With rev-vdW-DF2, we obtain for the band of the O-H stretch of OH bonded to Hf (the 3rd highest in wavenumber of 3 such; one mode per cell) at the reacting site before the step Hf-O-H* + ZrCl4 → Hf-O-ZrCl3* + HCl (earlier: HfCl4 binds at O-H and loses Cl as HCl, then H2O replaces the grafted group's Cl with OH, releasing HCl (three times)) on hydroxylated (101) face of α-cristobalite SiO2 with 4.9 OH nm⁻² present as single silanols (in-plane cell area of 1.6 nm²) an average interatomic distance in the bonds that stretch of 0.973 angstrom.
With rev-vdW-DF2, we obtain for the band of the Ge-H stretch of GeH2 bonded to two Si (the lower in wavenumber of 2 such; one mode per cell) at the reacting site before the step Cl* + H* → HCl(g) (with one atom from each of two neighbouring top atoms that aren't dimerised (SiH-Cl and GeH-H); each site atom also has an outer H) on (001) face of silicon (2×1 structure, rest of the surface covered with H) (in-plane cell area of 2.4 nm²) an average interatomic distance in the bonds that stretch of 1.551 angstrom.